[DFT (r2SCAN)] tetragonal NbTi2Tl (P4/mmm), temperature: 300 (remark: without scattering by electrons; metallic, and in good metals electrons carry most of the heat; the lattice part leaves out scattering by electrons, so may be too high): largest eigenvalue of κ_lat (r2SCAN, phonon BTE, T = 300 K) = 9.47 W/(m K), isotope-pure κph at room temperature, averaged over directions (BTE, r2SCAN) = 8.07 W/(m K), r2SCAN phonon thermal conductivity in the a direction at room temperature from Boltzmann transport theory = 9.47 W/(m K), b-axis lattice thermal conductivity at room temperature from the Boltzmann transport equation with r2SCAN = 9.47 W/(m K), κL along c at room temperature (r2SCAN-BTE) = 4.82 W/(m K)